Computed values

An O atom (bonded to 1 In and 2 Ga; 3.63 Å from the defect) at an O vacancy (charge 0; the missing O was bonded to 3 In and 1 Ga; nearest metals In at 1.7 Å, Ga at 2.1 Å, In at 2.3 Å, In at 2.4 Å and Ga at 3.0 Å) in amorphous In-Ga oxide (In:Ga = 1:2) was studied in LAK on r2SCAN geometries (remark: such values missed their lab check; a learned potential made the glass), where its ¹⁷O QCC (C_Q) equals 4.06 MHz.
Within RPBE//rev-vdW-DF2, Al(CH3CH(CH2)CH3)Cl adsorbed on Al-terminated Ni2Al3(10-11) (remark: the same calculation in rev-vdW-DF2 missed its lab check) is found to have a formation energy relative to Al(s), CH<sub>4</sub>(g), HCl(g) and H<sub>2</sub>(g) of 1.48 eV.
Within r2SCAN+rVV10, the reaction H* → H(g) (desorption of a radical) at a surface C atom on H-terminated diamond(110) (surface supercell of 1.07 nm²) is found to have a length of the C-H bond to be cleaved, before cleavage of 1.09 Å.
Within ωB97M-V/SMD//B3LYP-D4, the second transition state in the aqueous cleavage of the Si-O bond of Si(CH3)2-O in the ring Si(CH3)2O(SiH2O) (a cluster model of a low-k organosilicate) by H3PO4 (3 further explicit waters, etchant at 1 mol/L, associative path; at this point: 2 H transfers) is found to have a Si(central)–O(leaving) Wiberg index of 0.52, an intrinsic atomic orbital partial charge on the central silicon atom of 1.65 e and a charge of the departing O atom in the intrinsic atomic orbital basis of -0.88 e.
Within DD-PBE0 on HSE06 geometries, a pair made of an O vacancy and an O vacancy in θ-aluminum(III) oxide (charge +1, spin 1/2, on the O site with 3 Al at a mean 1.83 Å and the O site with 3 Al at a mean 1.79 Å, about C1 symmetry, nucleus: Al with 5 O at 1.83 to 1.96 Å, 3.23 Å from the atom with the most spin) (remark: this charge is never the stable one; the isotropic part lacks core polarization) is found to have an isotropic hyperfine parameter a for ²⁷Al of 30.1 MHz and a b(²⁷Al) = (A<sub>∥</sub> − A<sub>iso</sub>)/2 of 3.32 MHz.
Within RPBE//rev-vdW-DF2, the reaction Si3H8* + Cl* → SiH3SiH2SiH2* + HCl* on Si-terminated IrSi(011) (axes b < a < c) precovered with 7.6 Cl per nm² (A = 1.57 nm²) (remark: the layer rearranges into a higher form than its reference, and a lower one may exist; it binds differently on the clean surface; the clean surface's value is doubtful) is found to have an E<sub>TS</sub>(covered) − E<sub>TS</sub>(clean), both relative to the gas phase of 3.42 eV.
Within r2SCAN+rVV10 on rev-vdW-DF2 geometries, an ordered monolayer of the alcohol C18H38O (R-OH → RO* + ½ H2, R = octadecyl) on bare Cu(100) (4.51 molecules per nm², 2 per cell) (remark: this kind of calculation missed its lab check; such changes were mostly too negative) is found to have a work function change upon coating of -1.52 eV.
substitutional Cu at the Ni site of the Σ5 (210)[001] symmetric tilt grain boundary in CsCl-type NiAl (1 solute atom per 0.73 nm²) was studied in DFT-PBEsol (remark: not checked against measurements), where its Δ(2γ_int) per solute atom in the Rice-Wang model, solute at its most stable site on either fracture surface (negative = embrittling) equals -0.48 eV.
Within r2SCAN molecular dynamics, the recoil ejection of SiF(NH2) from the surface of β-phase Si<sub>3</sub>N<sub>4</sub>(0001) carrying 6.0 NH<sub>2</sub> and 6.0 NH per nm², subsequently modified by 0.7 added HF per nm² (centre-of-mass kick of 13.35 eV on SiF(NH<sub>2</sub>) along the outward normal, anchored by 2 Si-N bonds, Si 1.57 Å under the highest atom, 1.50 nm² cell, 0 K, one trajectory, fragment defined as the kicked atoms plus attached ligands, excluding any that came off) (remark: may be off, as the trajectory didn't conserve energy well) is found to have a highest inward force on the departing fragment of 7.47 eV/Å and an upward displacement of the departing fragment at the peak retarding force of 0.96 Å.
intergranular diffusion of H along the Σ9 (114)[1-10] symmetric tilt boundary in fcc Ir was studied in DFT-PBEsol (remark: the same calculation in r2SCAN missed its lab check), where its activation energy for diffusion along [1-10] (including any defect formation energy) equals 0.14 eV, its activation energy for diffusion along [22-1] (including any defect formation energy) equals 1.17 eV, its activation energy in the easiest direction minus the bulk value equals -0.29 eV and its activation energy in the easiest direction minus the bulk value, plus the segregation energy equals -1.06 eV.
Hf(NEtMe)4 adsorbed on Ge(100)-(2×1), with one Cl on each dimer atom (molecular adsorption, coverage 0.39 nm⁻²) was studied in HSE06-D3//r2SCAN+rVV10 (remark: not checked against measurements; the gap nearly closes, so it's sensitive to the cell and method; at best metastable, as a reacted form is lower in r2SCAN+rVV10), where its adsorption energy E<sub>ads</sub> (negative = exothermic) equals -0.71 eV.
H<sub>2</sub>* + I* → HI* + H* over Mo(321) at an I precoverage of 6.3 per nm² (A = 1.11 nm²) was studied in RPBE//rev-vdW-DF2 (remark: an adsorbed state may be short-lived; only an estimate, as no saddle converged), where its E<sub>act</sub> vs. separately adsorbed reactants equals 1.70 eV and its reverse reaction barrier with respect to separately adsorbed products equals 0.87 eV.